Simulation summary

Formula & Space group & Method & Result & experiment \\
\hline
ordered CaAgAl$_{1.5}$Ga$_{1.5}$ & C2 & r2SCAN meta-GGA & volumetric mass density 4.900 g/cm3; average distance from each atom to its closest neighbor 2.714 Å; lattice parameter a 5.809 Å; b-axis lattice constant 11.76 Å; c 5.814 Å; β (conventional cell) 90.33 ° & - \\
ordered Mo$_{0.5}$W$_{0.5}$Pt$_{2}$Si$_{3}$ & Pm & r2SCAN meta-GGA & volumetric mass density 11.53 g/cm3; average distance from each atom to its closest neighbor 2.438 Å; lattice parameter a 5.500 Å; b-axis lattice constant 3.500 Å; c 9.195 Å; β (conventional cell) 90.05 ° & - \\
CeP$_{4}$Rh$_{4}$Y$_{3}$ & C2 & r2SCAN meta-GGA & volumetric mass density 6.995 g/cm3; average distance from each atom to its closest neighbor 2.554 Å; lattice parameter a 5.594 Å; b-axis lattice constant 14.30 Å; c 5.594 Å; β (conventional cell) 90.20 ° & - \\
BrClGe$_{2}$O$_{2}$Zn & P$\bar{1}$ & r2SCAN+rVV10 & volumetric mass density 4.686 g/cm3; average distance from each atom to its closest neighbor 2.136 Å; lattice parameter a 6.101 Å; b-axis lattice constant 6.672 Å; c 6.905 Å; average distance from Cl to its 2 nearest neighbors 2.440 Å & - \\
La3Ni4In2 & C2/m & DFT (PBEsol) & volumetric mass density 7.868 g/cm3; average distance from each atom to its closest neighbor 2.645 Å; lattice parameter a 10.04 Å; b-axis lattice constant 4.385 Å; c 8.488 Å; β (conventional cell) 95.69 ° & - \\
Fe$_{6}$SiSn$_{2}$ & P$\bar{6}$2m & DFT (PBEsol) & volumetric mass density 8.252 g/cm3; average distance from each atom to its closest neighbor 2.389 Å; lattice parameter a 6.743 Å; c 3.069 Å; average distance from Sn to its 9 nearest neighbors 2.631 Å & - \\
ordered MgHf$_{0.25}$Zr$_{0.25}$Ti$_{0.5}$O$_{3}$ & R3 & r2SCAN meta-GGA & volumetric mass density 5.052 g/cm3; average distance from each atom to its closest neighbor 1.967 Å; lattice parameter a 5.165 Å; c 27.94 Å; average distance from Zr to its 6 nearest neighbors 2.104 Å; average distance from Hf to its 6 nearest neighbors 2.085 Å & - \\
AuIn2 & I4/mcm & DFT (PBEsol) & volumetric mass density 10.93 g/cm3; average distance from each atom to its closest neighbor 2.900 Å; average distance from Au to its 10 nearest neighbors 2.912 Å & AuIn2 (Fm-3m): density 10.3 g/cm³ \\
ordered In$_{0.5}$Ga$_{1.5}$B$_{2}$As$_{3}$Sb & P1 & r2SCAN meta-GGA & volumetric mass density 5.576 g/cm3; average distance from each atom to its closest neighbor 2.219 Å; lattice parameter a 6.592 Å; b-axis lattice constant 7.537 Å; c 7.705 Å; average distance from In to its 4 nearest neighbors 2.576 Å & - \\
ordered ScTiSi$_{0.75}$Ge$_{0.25}$ & I4mm & r2SCAN meta-GGA & volumetric mass density 4.001 g/cm3; average distance from each atom to its closest neighbor 2.735 Å; lattice parameter a 5.504 Å; c 14.47 Å; average distance from Si to its 9 nearest neighbors 2.769 Å; average distance from Ge to its 9 nearest neighbors 2.784 Å & - \\
Cd3HgSe3S & Amm2 & r2SCAN meta-GGA & volumetric mass density 5.937 g/cm3; average distance from each atom to its closest neighbor 2.608 Å; lattice parameter a 4.310 Å; b-axis lattice constant 8.610 Å; c 12.16 Å; average distance from S to its 4 nearest neighbors 2.584 Å & - \\
Hf$_{2}$O$_{3}$S$_{3}$Zr$_{2}$ & Cm & r2SCAN meta-GGA & volumetric mass density 7.156 g/cm3; average distance from each atom to its closest neighbor 2.277 Å; lattice parameter a 5.898 Å; b-axis lattice constant 9.883 Å; c 5.791 Å; β (conventional cell) 110.0 ° & - \\
Hf5TiCo4Li6 & Amm2 & r2SCAN meta-GGA & volumetric mass density 7.731 g/cm3; average distance from each atom to its closest neighbor 2.543 Å; lattice parameter a 6.144 Å; b-axis lattice constant 12.13 Å; c 7.020 Å; average distance from Hf to its 12 nearest neighbors 2.889 Å & - \\
O$_{2}$Pt$_{3}$S$_{2}$ & P4$_{2}$32 & r2SCAN meta-GGA & volumetric mass density 9.860 g/cm3; average distance from each atom to its closest neighbor 2.165 Å; lattice parameter a 6.123 Å; average distance from O to its 3 nearest neighbors 2.165 Å; average distance from S to its 3 nearest neighbors 2.165 Å & - \\
ordered CaLaIr$_{4}$As$_{2.5}$P$_{1.5}$ & Imm2 & r2SCAN meta-GGA & volumetric mass density 10.49 g/cm3; average distance from each atom to its closest neighbor 2.533 Å; lattice parameter a 5.664 Å; b-axis lattice constant 5.666 Å; c 23.32 Å; average distance from P to its 4 nearest neighbors 2.333 Å & - \\
SrSc2S3O & Cmc21 & r2SCAN meta-GGA & volumetric mass density 3.511 g/cm3; average distance from each atom to its closest neighbor 2.418 Å; lattice parameter a 3.633 Å; b-axis lattice constant 11.74 Å; c 12.85 Å; average distance from O to its 2 nearest neighbors 2.155 Å & - \\
Zn4Sn4PNAs6 & P1 & DFT (PBEsol) & volumetric mass density 5.576 g/cm3; average distance from each atom to its closest neighbor 2.316 Å; lattice parameter a 6.919 Å; b-axis lattice constant 6.956 Å; c 8.059 Å; average distance from P to its 4 nearest neighbors 2.414 Å & - \\
FeO$_{6}$Ta$_{2}$ & C2/m & HSE06 hybrid DFT & volumetric mass density 7.603 g/cm3; average distance from each atom to its closest neighbor 1.880 Å; lattice parameter a 9.845 Å; b-axis lattice constant 3.780 Å; c 6.653 Å; β (conventional cell) 115.0 ° & FeO6Ta2 (tapiolite, P42/mnm): density 7.9 g/cm³ \\
Cu4Zn2AlGa3 & Pmm2 & r2SCAN meta-GGA & volumetric mass density 7.151 g/cm3; average distance from each atom to its closest neighbor 2.473 Å; average distance from Al to its 10 nearest neighbors 2.700 Å; average distance from Ga to its 10 nearest neighbors 2.675 Å & - \\
Au$_{3}$Bi$_{2}$Cd$_{5}$Pd$_{8}$ & Cm & DFT (PBEsol) & volumetric mass density 12.88 g/cm3; average distance from each atom to its closest neighbor 2.812 Å; lattice parameter a 9.715 Å; b-axis lattice constant 9.140 Å; c 7.658 Å; β (conventional cell) 113.3 ° & - \\
Zr4Fe2Pt2SbAs3 & C2 & HSE06 hybrid DFT & volumetric mass density 9.199 g/cm3; average distance from each atom to its closest neighbor 2.541 Å; lattice parameter a 13.34 Å; b-axis lattice constant 6.051 Å; c 6.070 Å; β (conventional cell) 116.7 ° & - \\
In$_{2}$La$_{2}$O$_{8}$Rb$_{3}$Tl & C2/m & HSE06 hybrid DFT & volumetric mass density 6.466 g/cm3; average distance from each atom to its closest neighbor 2.440 Å; lattice parameter a 12.17 Å; b-axis lattice constant 7.135 Å; c 7.619 Å; β (conventional cell) 121.7 ° & - \\
ordered LuMo$_{0.5}$W$_{0.5}$N$_{3}$ & R3 & HSE06 hybrid DFT & volumetric mass density 9.767 g/cm3; average distance from each atom to its closest neighbor 1.938 Å; lattice parameter a 5.470 Å; c 14.05 Å; average distance from W to its 3 nearest neighbors 1.855 Å; average distance from Mo to its 3 nearest neighbors 1.836 Å & - \\
AuBr$_{5}$CuIRb$_{2}$ & Fmm2 & HSE06 hybrid DFT & volumetric mass density 4.566 g/cm3; average distance from each atom to its closest neighbor 2.721 Å; lattice parameter a 10.97 Å; b-axis lattice constant 11.44 Å; c 11.11 Å; mean shortest distance from I to any other atom 2.627 Å & - \\
Ce$_{2}$Fe$_{3}$Ge$_{9}$La & Fmm2 & r2SCAN meta-GGA & volumetric mass density 7.536 g/cm3; average distance from each atom to its closest neighbor 2.441 Å; lattice parameter a 6.063 Å; b-axis lattice constant 18.20 Å; c 9.910 Å; average distance from Ce to its 17 nearest neighbors 3.271 Å & - \\
Nb$_{2}$O$_{2}$S$_{6}$TiV & C2/m & r2SCAN meta-GGA & volumetric mass density 4.032 g/cm3; average distance from each atom to its closest neighbor 2.185 Å; lattice parameter a 7.595 Å; b-axis lattice constant 8.424 Å; c 6.554 Å; β (conventional cell) 91.34 ° & - \\
Ba$_{2}$CaOP$_{2}$Sr & Immm & HSE06 hybrid DFT & volumetric mass density 4.210 g/cm3; average distance from each atom to its closest neighbor 2.744 Å; lattice parameter a 4.687 Å; b-axis lattice constant 4.833 Å; c 16.72 Å; average distance from Sr to its 2 nearest neighbors 2.417 Å & - \\
ordered In$_{0.75}$Al$_{0.25}$Sb$_{0.25}$P$_{0.5}$As$_{0.25}$ & Ima2 & r2SCAN meta-GGA & volumetric mass density 4.818 g/cm3; average distance from each atom to its closest neighbor 2.545 Å; lattice parameter a 8.472 Å; b-axis lattice constant 8.527 Å; c 12.03 Å; average distance from P to its 4 nearest neighbors 2.550 Å & - \\
HfV$_{4}$W$_{4}$ & Imm2 & r2SCAN meta-GGA & volumetric mass density 13.48 g/cm3; average distance from each atom to its closest neighbor 2.618 Å; lattice parameter a 3.120 Å; b-axis lattice constant 9.408 Å; c 9.379 Å; average distance from Hf to its 14 nearest neighbors 2.952 Å & - \\
AlInSTe$_{2}$ & Cm & r2SCAN+D3(BJ) & volumetric mass density 4.909 g/cm3; average distance from each atom to its closest neighbor 2.523 Å; lattice parameter a 21.14 Å; b-axis lattice constant 4.070 Å; c 6.767 Å; β (conventional cell) 94.21 ° & - \\
ordered In$_{0.5}$Al$_{0.5}$P$_{0.25}$Sb$_{0.75}$ & Cmm2 & HSE06 hybrid DFT & volumetric mass density 4.785 g/cm3; average distance from each atom to its closest neighbor 2.573 Å; lattice parameter a 8.701 Å; b-axis lattice constant 8.762 Å; c 6.189 Å; average distance from Sb to its 4 nearest neighbors 2.730 Å & - \\
ordered Hf$_{0.5}$Ti$_{0.5}$Nb$_{2}$Ga$_{3}$ & C2/m & r2SCAN meta-GGA & volumetric mass density 8.542 g/cm3; average distance from each atom to its closest neighbor 2.821 Å; lattice parameter a 8.119 Å; b-axis lattice constant 8.181 Å; c 6.286 Å; β (conventional cell) 108.8 ° & - \\